DFT results

Within DFT (r2SCAN), Tm6ReO12 (No. 148) is found to have a G of 57 GPa and a tensile modulus of 154 GPa.
Within band alignment (HSE06, as a correction to r²SCAN+rVV10), the (010) surface plane of Te2SO7 (No. 31) is found to have a HSE06 minimum band offset relative to rutile TiO2 of 0.78 eV, a HSE06 hole injection barrier from rutile TiO2 of 0.86 eV and a HSE06 conduction band offset at the most stable surface relative to rutile TiO2 of 0.78 eV.
Within DFT (r2SCAN), interstitial C in KNi2Si (No. 59) is found to have a binding energy for single-C insertion of -1.26 eV, an effective volume of one added carbon atom of 11.0 Å3 and a change in total magnetic moment of the cell on adding one C atom of 0.00 μ_B.
Within the study of a defect (r²SCAN, against HSE06's band edges), interstitial Mg in N-niobia is found to have a defect formation energy at mid-gap under the most favorable growth conditions of -2.27 eV and an energy to form the interstitial from its elemental reservoir at a mid-gap Fermi level of -6.00 eV.
Within the study of a defect (r²SCAN, against HSE06's band edges, with one trapped carrier's self-interaction removed), a F dopant on an O site in La3Ga5O12 (lanthanum gallium garnet) (No. 230) is found to have a defect formation energy at mid-gap under the most favorable growth conditions of -0.14 eV and a formation energy of the defect on its preferred site (Fermi level at midgap, most favourable chemical potentials) of -0.14 eV.
Within DFT (r2SCAN), TaFeB (No. 189) is found to have a mean atomic volume of 11.0 A^3/atom.
FePd2Se2 (No. 72) was studied in DFT (r2SCAN), where its G equals 33 GPa and its tensile modulus equals 89 GPa.
Mg3Cu2Si2 (No. 57) was studied in DFT (r2SCAN), where its formation enthalpy equals -0.14 eV/atom.
The (01-12) surface plane of MgSnF6 (magnesium hexafluorostannate) (No. 148) was studied in r²SCAN+rVV10, where its CBM depth below vacuum (semi-local functional) equals 5.07 eV and its ionization potential (semilocal DFT) equals 11.38 eV.
SnP2Se3S3 (No. 146) was studied in HSE06+D3, where its formation enthalpy equals -0.28 eV/atom.
Mg4ZrTi5O16 (P1) (no spin) was studied in r²SCANh, where its mean atomic volume equals 11.2 A^3/atom.
Hg2NiTeO6 (No. 148) (double counting: following, kelvin: 600) was studied in r²SCAN+DMFT at 600 K, paramagnetic, where its Eg (DMFT, paramagnetic) equals 2.1 eV, its largest long-lived local moment along one axis in paramagnetic DMFT equals 1.86 μ_B and its largest DMFT instantaneous local moment m_inst along the spin quantisation axis equals 1.90 μ_B.
YZrSb (I4/mmm) was studied in DFT (PBEsol), where its ρ equals 6.86 g/cm^3, its ΔE vs. competing phases equals -18 meV per atom and its total DOS at the Fermi energy equals 0.92 per eV per atom.
Within DFT (r2SCAN), SrIr2B2 (Fddd) is found to have a magnetic moment of 0.00 Bohr magnetons per atom.
brizziite (sodium metaantimonate) was studied in DFT (r2SCAN), where its ρ equals 4.94 g/cm^3, its ΔE vs. competing phases equals -86 meV per atom and its cohesive energy equals 4.22 eV/atom. Experiment gives it a density of 4.8 g/cm³ (powder, commercial grade, about 95% pure).
The (001) surface plane of Ti2SiAsTe2 (No. 115) (sites: 1) was studied in RPA, on RPBE's structures, where its H adsorption energy (RPA) equals 0.63 eV.
AgGeSiP3 (No. 8) was studied in DFT (r2SCAN), where its ρ equals 4.15 g/cm^3, its ΔE vs. competing phases equals 22 meV per atom, its cohesive energy equals 3.68 eV/atom and its total DOS at the Fermi energy equals 0.04 per eV per atom.
Within r²SCAN+rVV10, the (012) surface plane of Tl2MnCl4 (No. 11) is found to have a γ_surf of 0.21 J/m².
Sc5Pd3 (No. 193) was studied in DFT (PBEsol), where its magnetic moment equals 0.00 Bohr magnetons per atom.
Sr2ScSbO6 (No. 14) was studied in r²SCAN+rVV10, where its magnetic moment equals 0.00 Bohr magnetons per atom.
Bi3ScO6 (No. 148) was studied in hybrid DFT (HSE06), where its magnetic moment equals 0.00 Bohr magnetons per atom.
Zn2GeS4 (No. 82) was studied in a fit to the RPA's screening (on r²SCAN's bands), where its range-separation parameter of the model dielectric function equals 1.28 Å⁻¹.
Within vdW-DF3-opt2, HgGa2Te2 (No. 166) is found to have a mean atomic volume of 32.1 A^3/atom.
SrAl2As2 (No. 194) was studied in hybrid DFT (HSE06), where its calculated VBM–CBM gap equals 0.67 eV.
Within r²SCAN+rVV10, zinc-blende aluminium phosphide (No. 216) is found to have a bulk modulus of 92 GPa. Measurements on it find a bulk modulus of 95 GPa.
Within DFT (r2SCAN), V8Cr (No. 139) is found to have a magnetic moment of 0.00 Bohr magnetons per atom.
NiSiO3 (nickel metasilicate) (No. 148) was studied in r²SCAN+U+rVV10, where its formation enthalpy equals -2.28 eV/atom.
Within DFT (r2SCAN), Ca4Se3 (No. 166) is found to have a formation enthalpy of -1.95 eV/atom.
Within DFT (r2SCAN), the (111) surface plane of Mn5Ga (No. 12) is found to have a γ_surf of 1.68 J/m².
La5Bi2Sb2 (No. 64) was studied in r²SCAN+rVV10 (remark: the magnetic order is undecided), where its largest atom-resolved magnetic moment equals 0.27 μ_B, its Js equals 0.08 T, its magnitude of the spin polarization at the Fermi level equals 2 % and its energetic preference for ferromagnetism over the lowest-lying alternative ordering equals 1 meV per magnetic atom.
Ag2CuPSe4 (No. 82) was studied in DFT (r2SCAN), where its formation enthalpy equals -0.17 eV/atom.
Interstitial F in rock-salt zinc(II) oxide was studied in the study of a defect (r²SCAN, against HSE06's band edges), where its defect formation energy at mid-gap under the most favorable growth conditions equals 2.90 eV and its energy to form the interstitial from its elemental reservoir at a mid-gap Fermi level equals 0.00 eV.